According to rVV10, PtTa₂S₄Se₂ (C2/m) has a lowest optical phonon at the zone centre (negative if imaginary) of 53.93 cm⁻¹.
At the PET-MAD-S 1.6 (machine-learned potential) level, a neutral vanadium monovacancy in V₂AlN (P6₃/mmc) (32-atom cell, from the pure elements) shows a formation energy of 2.1 eV.
According to SevenNet-l3i5 (machine-learned potential), Mn₂VS₄ (C2/m) has a bulk modulus of 34 GPa.
According to HSE, the (100) Zr₅FePt₂ surface (Pbam) (7.2 Å film) has a work function of 3.0 eV.